{"formula": "polar orthorhombic HfO2", "sg": "Pca21", "case": "Mg_Hf–H_i, charge -1, C1 symmetry", "xc": "HSE06 at r2SCAN's lattice", "length of the defect's H-O bond [Å]": 0.966, "H...O separation between the hydrogen of the defect and the closest acceptor it points towards [Å]": 2.066}